[rSCAN] trigonal CaBe2P2 (calcium beryllium phosphide) (P-3m1, no. 164) (remark: doubtful: it includes the strain energy of another functional's geometry): E_f = -0.87 eV/atom
[PET-OMAD-S (machine-learned potential)] rhombohedral LiAuH2 (lithium gold hydride) (R-3m, no. 166): E_f = -0.27 eV/atom
[DFT-r2SCAN] orthorhombic WMo3Si4Ge4 (Immm, no. 71): E_f = -0.21 eV/atom
[mBEEF] hexagonal Fe3HoBC (P6_3/mmc, no. 194) (remark: doubtful: it includes the strain energy of another functional's geometry): E_f = -0.02 eV/atom
[DFT (LDA)] monoclinic GaInSSe (P2/m, no. 10) (remark: doubtful: it includes the strain energy of another functional's geometry): E_f = -0.56 eV/atom
[DFT-PBEsol] tetragonal Cr2As (chromium arsenide) (P4/nmm, no. 129) (remark: doubtful): E_f = -0.07 eV/atom
[DFT-PBEsol] rhombohedral CsIBr2 (R-3m, no. 166): E_f = -1.18 eV/atom
[DFT-HSE06] orthorhombic CdSn7O8 (cadmium tin oxide) (Pmm2, no. 25) (remark: doubtful: it includes the strain energy of another functional's geometry): E_f = -1.15 eV/atom
[rVV10] monoclinic W2Ta2S7Se (Cm, no. 8), 2D sheet, 1L: E_f = -0.88 eV/atom
[mBEEF] tetragonal RuPtNi2 intermetallic (P4/mmm, no. 123) (remark: doubtful: it includes the strain energy of another functional's geometry): E_f = 0.01 eV/atom
[DFT-r2SCAN] RbNaLiAsCl6 (R3): E_f = -1.58 eV/atom
[DFT-PBEsol] monoclinic Zr2MoO6 (zirconium molybdenum oxide) (C2/m, no. 12): E_f = -2.92 eV/atom
[SOGGA] orthorhombic Hg4CdS2Se3 (Imm2, no. 44) (remark: doubtful: it includes the strain energy of another functional's geometry): E_f = -0.23 eV/atom
[r2SCAN+D3(BJ)] tetragonal In2Ga3AlSb6 (indium gallium aluminum antimonide) (P-4m2, no. 115) (remark: doubtful: it includes the strain energy of another functional's geometry): E_f = -0.19 eV/atom
[DFT-HSE06] rhombohedral SrNiAl2 intermetallic (R3m, no. 160) (remark: doubtful: it includes the strain energy of another functional's geometry): E_f = -0.37 eV/atom
[DFT-HSE06] tetragonal RuRh2Co intermetallic (P4/mmm, no. 123) (remark: doubtful: it includes the strain energy of another functional's geometry): E_f = -0.06 eV/atom
[DFT (LDA)] triclinic SnRbCl2I (P-1, no. 2) (remark: doubtful: it includes the strain energy of another functional's geometry): E_f = -1.41 eV/atom
[r2SCAN+SOC] tetragonal Ti4CSb2 (I4/mmm, no. 139): E_f = -0.68 eV/atom
[DFT-PBEsol] orthorhombic Ta4CrMn intermetallic (Amm2, no. 38): E_f = -0.03 eV/atom
[DFT-PBEsol] CoNiAs (P-62m): E_f = -0.22 eV/atom
[r2SCAN+D3(BJ)] orthorhombic TaMoW2Se8 (tantalum molybdenum tungsten selenide) (Pmm2, no. 25): E_f = -0.72 eV/atom
[PET-MAD-S 1.6 (machine-learned potential)] Hf2Ta2TeS3Se4 (Cm) (remark: doubtful: it includes the strain energy of another functional's geometry): E_f = -1.23 eV/atom
[vdW-DF3-opt1] tetragonal MgBa2S2I2 (I4/mmm, no. 139) (remark: doubtful: it includes the strain energy of another functional's geometry): E_f = -2.08 eV/atom
[MS0] Zr4SnSiGe2 (Cm) (remark: doubtful: it includes the strain energy of another functional's geometry): E_f = -0.78 eV/atom
[LAK] tetragonal Ta2RuNiSn2 intermetallic (I-42d, no. 122) (remark: doubtful: it includes the strain energy of another functional's geometry): E_f = -0.21 eV/atom
[SG4] tetragonal ScZrS (scandium zirconium sulfide) (P4/nmm, no. 129) (remark: doubtful: it includes the strain energy of another functional's geometry): E_f = -1.22 eV/atom
[DFT-PBEsol] beta2-ThNa2F6: E_f = -3.55 eV/atom
[rev-vdW-DF2] monoclinic HfSnS4 (hafnium tin sulfide) (P2_1/m, no. 11), 2D sheet, 1L: E_f = -1.02 eV/atom
[DFT-PBEsol] Ti3B3N (Cmcm): E_f = -1.30 eV/atom
[DFT-HSE06] monoclinic HfZn3AlGa2 intermetallic (C2/m, no. 12): E_f = -0.20 eV/atom
[DFT-PBEsol] hexagonal Ba2Zn2SiSn (P-6m2, no. 187): E_f = -0.45 eV/atom
[DFT-r2SCAN] rhombohedral Co2TiSnO6 (cobalt titanium tin oxide) (R3, no. 146): E_f = -2.01 eV/atom